{"compound": "o-ZrO2 (Pca2₁, polar)", "system": "(101) thin film, -2% biaxial misfit strain, collective polarization reversal with O²⁻ moving across the cation layers, via space group Pbcm", "method": "LDA", "remark": "not checked against measurements", "polarisation switching barrier [meV per formula unit]": 108.2, "Ps = ΔP/2 along the c axis [μC/cm²]": 64.0}
{"compound": "Pca2₁ ZrO2 with 6.25% Ba on cation sites, compensated by vacancies on 3.12% of O sites", "system": "ε = -2% (biaxial), (111) film, Zr30Ba2O62 SQS supercell, uniform P reversal, oxygen moving across the cation planes via a Pbcm structure", "method": "HSE06 on r²SCAN+rVV10 geometries", "remark": "not checked against measurements", "polarisation switching barrier [meV per formula unit]": 119.0}
{"compound": "wurtzite AlN with 6.25% Ca on the cation sublattice compensated by V_N on 2.08% of N sites", "system": "zero stress, one Al45Ca3N47 SQS supercell, best unconstrained minimum-energy path found for switching 48 f.u.", "method": "LDA", "remark": "not checked against measurements", "polarisation switching barrier [meV per formula unit]": 75.5}
{"compound": "polar orthorhombic (Pca21) HfO2 with Y on 9.38% of the cation sites and V on 9.38% of the cation sites", "system": "stress-free, one quasi-random Hf26Y3V3O64 cell, uniform polarization reversal with the polar and spacer layers swapping roles", "method": "r2SCAN", "remark": "not checked against measurements; another path to the same state is lower", "polarisation switching barrier [meV per formula unit]": 29.7}
{"compound": "Pca2₁ HfO2 with 6.25% Sc on cation sites, compensated by vacancies on 1.56% of O sites", "system": "biaxially strained (-3%) (111) film, single Hf30Sc2O63 SQS, coherent polarization reversal through the tetragonal structure", "method": "r²SCAN+rVV10", "remark": "not checked against measurements", "polarisation switching barrier [meV per formula unit]": 38.7, "relative energy of the reversed state (initial state = 0, dopants not redistributed) [meV per formula unit]": 0.7, "Ps = ΔP/2 along the c axis [μC/cm²]": 54.6, "Ps (⊥ film plane) [μC/cm²]": 32.9}
{"compound": "polar orthorhombic ZrO2 (Pca2₁) with N on 3.12% of anion sites, charge-compensated by vacancies on 1.56% of O sites", "system": "(111) thin film, ε_biaxial = -2%, Zr32O61N2 supercell, coherent switching via Pbcm with oxygen passing through the cation layers", "method": "LDA", "remark": "not checked against measurements", "polarisation switching barrier [meV per formula unit]": 134.8, "relative energy of the reversed state (initial state = 0, dopants not redistributed) [meV per formula unit]": 16.7, "Ps = ΔP/2 along the c axis [μC/cm²]": 67.9}
{"compound": "Pca2₁ HfO2 with 6.25% Lu on cation sites, compensated by vacancies on 1.56% of O sites", "system": "biaxially strained (0%) (111) film, single Hf30Lu2O63 SQS, coherent polarization reversal through the tetragonal structure", "method": "HSE06 on r²SCAN+rVV10 geometries", "remark": "not checked against measurements", "polarisation switching barrier [meV per formula unit]": 64.5}
{"compound": "polar orthorhombic ZrO2 (space group Pca2_1) with 3.12% of the cations replaced by Sr and 3.12% by Mo", "system": "zero stress, one Zr30SrMoO64 SQS supercell, best unconstrained minimum-energy path found for switching 32 f.u.", "method": "PBEsol", "remark": "not checked against measurements", "polarisation switching barrier [meV per formula unit]": 15.7}
{"compound": "polar orthorhombic HfO2 (space group Pca2_1) with 6.25% of the cations replaced by Mg and 12.5% by Ta", "system": "fully relaxed, one Hf26Ta4Mg2O64 SQS, uniform shift-across (SA) switching path through Pbcm, O passing through the cation planes", "method": "PBEsol", "remark": "not checked against measurements", "polarisation switching barrier [meV per formula unit]": 168.4, "relative energy of the reversed state (initial state = 0, dopants not redistributed) [meV per formula unit]": 3.8, "Ps = ΔP/2 along the c axis [μC/cm²]": 69.8}
{"compound": "polar orthorhombic (Pca21) ZrO2 with Sr on 3.12% of the cation sites and W on 3.12% of the cation sites", "system": "stress-free, one quasi-random Zr30SrWO64 cell, uniform polarization reversal with the polar and spacer layers swapping roles", "method": "r²SCAN+rVV10", "remark": "not checked against measurements", "polarisation switching barrier [meV per formula unit]": 30.8, "relative energy of the reversed state (initial state = 0, dopants not redistributed) [meV per formula unit]": 0.4, "Ps = ΔP/2 along the c axis [μC/cm²]": 52.4}
{"compound": "polar orthorhombic HfO2 (space group Pca2_1) with 6.25% of the cations replaced by Sc and 3.12% by Mo", "system": "fully relaxed at zero stress, one Hf29Sc2MoO64 special quasirandom structure, uniform switching path that exchanges the polar and spacer layers", "method": "HSE06 on r²SCAN+rVV10 geometries", "remark": "not checked against measurements; may be too low, as this method's own top may lie elsewhere; another path to the same state is lower", "polarisation switching barrier [meV per formula unit]": 37.3}
{"compound": "polar orthorhombic (Pca21) Hf0.5Zr0.5O2 with Sr on 3.12% of the cation sites and compensating vacancies on 1.56% of the O sites", "system": "(001) film at +1% biaxial strain, one quasi-random Zr16Hf15SrO63 cell, uniform polarization reversal with oxygen crossing the cation planes, through Pbcm", "method": "r2SCAN", "remark": "not checked against measurements", "polarisation switching barrier [meV per formula unit]": 163.7, "relative energy of the reversed state (initial state = 0, dopants not redistributed) [meV per formula unit]": 0.8, "Ps = ΔP/2 along the c axis [μC/cm²]": 68.0}